Simulation summary

| Compound | Theory | Remark | Result |
|---|---|---|---|
| 75.8ZrO2–24.2Nb2O5 glass (mol%) | r2SCAN+rVV10 | a learned potential made the glass | mass density 5.200 g/cc; modulus of elasticity 118 GPa; average cation CN 6.27; mean bond length ⟨d⟩ 2.081 Å; formation energy -3.33 eV per atom |
| B0.56La0.37Si0.07O0.934N0.4 glass | r2SCAN+rVV10 | a learned potential made the glass | mass density 4.383 g/cc; modulus of elasticity 68.4 GPa; average cation CN 4.72; mean bond length ⟨d⟩ 2.110 Å; formation energy -2.54 eV per atom |
| W45B27Mo15N13 glass | DFT (r2SCAN) | a learned potential made the glass | mass density 13.82 g/cc; mean coordination number (MCN) 10.5; mean bond length ⟨d⟩ 2.571 Å; formation energy 0.00273 eV per atom |
| Si20Ge7S73 glass | a learned potential | - | mass density 1.775 g/cc; atomic density 31.34 atoms/nm³; average CN 2.555 |
| SiO0.27N1.153 glass | r2SCAN+rVV10 | a learned potential made the glass | mass density 2.997 g/cc; modulus of elasticity 238 GPa; average cation CN 4.02; mean bond length ⟨d⟩ 1.725 Å; formation energy -1.38 eV per atom |
| 69.5TiO2–19.8Nb2O5–10.8ZrO2 glass (mol%) | r2SCAN+rVV10 | a learned potential made the glass | mass density 4.389 g/cc; modulus of elasticity 108 GPa; average cation CN 5.76; mean bond length ⟨d⟩ 1.974 Å; formation energy -3.17 eV per atom |
| Ca66Ti20Mg14 glass | DFT (r2SCAN) | a learned potential made the glass | mass density 1.852 g/cc; mean coordination number (MCN) 12.2; mean bond length ⟨d⟩ 3.641 Å; formation energy 0.152 eV per atom |
| Co45Fe39P16 glass | DFT (r2SCAN) | a learned potential made the glass | mass density 7.753 g/cc; mean coordination number (MCN) 12.2; mean bond length ⟨d⟩ 2.528 Å; formation energy -0.0844 eV per atom |